amorphous Ga-Zn oxide (Ga:Zn = 5:1), Ga atom (bonded to 4 O at 1.81 to 1.90 Å) (the higher in coupling of 2 such), defect-free, quenched sample 7 / r²SCAN with semicore states (remark: such values missed their lab check; a learned potential made the glass) / ⁷¹Ga quadrupolar coupling constant C_Q: 19.6 MHz